DFT results

amorphous In-Ga-Zn-O (In:Ga:Zn = 1:3:2), O atom (bonded to 2 Ga and 1 Zn at 1.81 to 2.02 Å) (the lower in coupling of 2 such), pristine, quenched model 5 by r2SCAN meta-GGA (remark: such values missed their lab check; a learned potential made the glass) -> ¹⁷O quadrupole coupling constant (C_Q) 4.83 MHz, EFG asymmetry parameter η 0.75
low-density a-InGaZnO4 model with ρ = 5.53 g·cm⁻³, O atom (bonded to 1 In, 1 Ga and 2 Zn; 3.35 Å from the defect) at an O vacancy holding one H (charge +1; as H on metal; the missing O was bonded to 2 In and 1 Zn; nearest metals In at 1.9 Å, In at 2.0 Å, In at 3.2 Å, Zn at 3.4 Å and In at 3.4 Å) by HSE06 on r2SCAN geometries (remark: such values missed their lab check; a learned potential made the glass; includes a lasting rearrangement of the glass; the sign means little, as η is near 1) -> ¹⁷O quadrupole coupling constant (C_Q) -2.78 MHz
amorphous In-Ga-Zn-O (In:Ga:Zn = 2:2:1), O atom (bonded to 2 In and 1 Ga; 3.46 Å from the defect) at interstitial H (charge -1; as H on metal; nearest metals Ga at 1.6 Å, In at 1.9 Å, Ga at 2.7 Å, Zn at 3.1 Å and Ga at 3.2 Å) by LAK on r2SCAN geometries (remark: such values missed their lab check; a learned potential made the glass; usually not the lowest form at this charge) -> ¹⁷O quadrupole coupling constant (C_Q) 4.51 MHz
amorphous In-Ga-Zn oxide (In:Ga:Zn = 1:1:2), O atom (bonded to 2 Ga and 2 Zn at 1.87 to 2.07 Å), defect-free, quenched sample 6 by r2SCAN meta-GGA (remark: such values missed their lab check; a learned potential made the glass) -> ¹⁷O quadrupole coupling constant (C_Q) -3.49 MHz, EFG asymmetry parameter η 0.75
amorphous ternary oxide containing indium and zinc in a mole ratio of 1 to 1, O atom (bonded to 3 In and 1 Zn; 3.65 Å from the defect) at an O vacancy holding one H (charge -1; as H on metal; the missing O was bonded to 4 In; nearest metals In at 1.9 Å, In at 2.1 Å, In at 2.3 Å, In at 2.6 Å and Zn at 3.1 Å) by r2SCAN meta-GGA (remark: such values missed their lab check; a learned potential made the glass; it may ionize in a larger cell; metals trap two of the electrons, and in HSE06 such forms are almost never as stable as charge +1) -> ¹⁷O quadrupole coupling constant (C_Q) 3.43 MHz, EFG asymmetry parameter η 0.01
amorphous ternary oxide containing gallium and zinc in a mole ratio of 1 to 5, O atom (bonded to 1 Ga and 2 Zn; to 1 Ga and 3 Zn without the defect; 3.17 Å from the defect) at interstitial H (charge +1; as a hydroxyl; nearest metals Zn at 2.6 Å, Zn at 2.7 Å, Zn at 2.8 Å, Zn at 3.0 Å and Zn at 3.0 Å) by HSE06 on r2SCAN geometries (remark: such values missed their lab check; a learned potential made the glass; includes a lasting rearrangement of the glass) -> ¹⁷O quadrupole coupling constant (C_Q) 5.19 MHz
amorphous In-Ga oxide (In:Ga = 1:1), O atom (bonded to 2 In and 1 Ga; 2.69 Å from the defect) at interstitial H (charge -1; as H on metal; nearest metals Ga at 1.5 Å, In at 1.9 Å, In at 3.1 Å, Ga at 3.2 Å and Ga at 3.2 Å) by LAK on r2SCAN geometries (remark: such values missed their lab check; a learned potential made the glass; usually not the lowest form at this charge) -> ¹⁷O quadrupole coupling constant (C_Q) 5.03 MHz
amorphous ternary oxide containing indium and zinc in a mole ratio of 1 to 2, O atom (bonded to 1 In and 2 Zn; 3.74 Å from the defect) at interstitial H (charge -1; as a hydroxyl; nearest metals Zn at 2.5 Å, Zn at 2.5 Å, In at 2.5 Å, Zn at 2.6 Å and Zn at 2.8 Å) by LAK on r2SCAN geometries (remark: such values missed their lab check; a learned potential made the glass; metals trap two of the electrons, and in HSE06 such forms are almost never as stable as charge +1) -> ¹⁷O quadrupole coupling constant (C_Q) 3.20 MHz
amorphous In-Ga-Zn-O (In:Ga:Zn = 3:1:2), O atom (bonded to 1 In and 2 Zn; 3.43 Å from the defect) at an O vacancy (charge 0; the missing O was bonded to 1 In, 1 Ga and 2 Zn; nearest metals In at 1.4 Å, Zn at 1.8 Å, Zn at 2.6 Å, Ga at 3.0 Å and Ga at 3.6 Å) by LAK on r2SCAN geometries (remark: such values missed their lab check; a learned potential made the glass) -> ¹⁷O quadrupole coupling constant (C_Q) 2.91 MHz
amorphous ternary oxide containing indium and zinc in a mole ratio of 1 to 5, O atom (bonded to 1 In and 3 Zn; 3.20 Å from the defect) at interstitial H (charge +1; as a hydroxyl; nearest metals Zn at 2.4 Å, Zn at 2.5 Å, Zn at 2.6 Å, Zn at 2.6 Å and Zn at 2.7 Å) by LAK on r2SCAN geometries (remark: such values missed their lab check; a learned potential made the glass; includes a lasting rearrangement of the glass) -> ¹⁷O quadrupole coupling constant (C_Q) -2.61 MHz
amorphous In-Ga-Zn-O (In:Ga:Zn = 2:1:1), O atom (bonded to 3 In; 3.23 Å from the defect) at an O vacancy (charge 0; the missing O was bonded to 1 In and 2 Ga; nearest metals In at 1.5 Å, Ga at 1.7 Å, Ga at 2.8 Å, Zn at 3.2 Å and Zn at 3.3 Å) by HSE06 on r2SCAN geometries (remark: such values missed their lab check; a learned potential made the glass; the sign means little, as η is near 1) -> ¹⁷O quadrupole coupling constant (C_Q) 4.30 MHz
amorphous In2O3, O atom (bonded to 4 In at 2.10 to 2.31 Å), defect-free, quenched sample 3 by LAK on r2SCAN geometries (remark: such values missed their lab check; a learned potential made the glass) -> ¹⁷O quadrupole coupling constant (C_Q) 1.33 MHz
amorphous In-Ga-Zn-O (In:Ga:Zn = 4:2:3), O atom (bonded to 1 In and 2 Ga; 3.56 Å from the defect) at an O vacancy holding one H (charge -1; as H on metal; the missing O was bonded to 3 In; nearest metals In at 1.7 Å, In at 2.1 Å, In at 2.3 Å, Ga at 3.0 Å and Zn at 3.1 Å) by HSE06 on r2SCAN geometries (remark: such values missed their lab check; a learned potential made the glass; it may ionize in a larger cell; metals trap two of the electrons, and in HSE06 such forms are almost never as stable as charge +1) -> ¹⁷O quadrupole coupling constant (C_Q) 5.60 MHz
amorphous In-Ga-Zn-O (In:Ga:Zn = 2:1:2), O atom (bonded to 2 In, 1 Ga and 1 Zn; to 1 In, 1 Ga and 1 Zn without the defect; 3.12 Å from the defect) at an O vacancy (charge +2; the missing O was bonded to 2 In and 2 Zn; nearest metals Zn at 1.8 Å, In at 2.3 Å, Zn at 2.9 Å, In at 2.9 Å and Zn at 3.2 Å) by r2SCAN meta-GGA (remark: such values missed their lab check; a learned potential made the glass) -> ¹⁷O quadrupole coupling constant (C_Q) 2.41 MHz, EFG asymmetry parameter η 0.27
amorphous In-Ga-Zn-O (In:Ga:Zn = 3:1:1), O atom (bonded to 4 In; 3.35 Å from the defect) at interstitial H (charge -1; as H on metal; nearest metals In at 1.9 Å, In at 2.0 Å, In at 2.7 Å, Zn at 2.9 Å and In at 3.2 Å) by LAK on r2SCAN geometries (remark: such values missed their lab check; a learned potential made the glass; usually not the lowest form at this charge; includes a lasting rearrangement of the glass) -> ¹⁷O quadrupole coupling constant (C_Q) 2.64 MHz
amorphous In-Ga-Zn-O (In:Ga:Zn = 1:2:1), O atom (bonded to 3 In and 1 Ga at 1.95 to 2.22 Å), pristine, quenched model 3 by r2SCAN with semicore states (remark: such values missed their lab check; a learned potential made the glass) -> ¹⁷O quadrupole coupling constant (C_Q) 1.58 MHz